First-principles data

CuAl2-type In2Cu (I4/mcm), +4.5% shear strain between [001] and [100]
functional: DFT (LDA)
remark: without LO-TO splitting
highest zone-center phonon: 179 cm⁻¹

KRbTe (F-43m)
functional: DFT-PBEsol
volume: 47.2 Å³ per atom

cubic Sn3Ge (Fm-3m)
functional: PET-OMat-S (machine-learned potential)
volume: 25.8 Å³ per atom

tetragonal Sn2ZnLaSi (I4mm)
functional: r2SCAN+SOC
formation energy: -0.27 eV per atom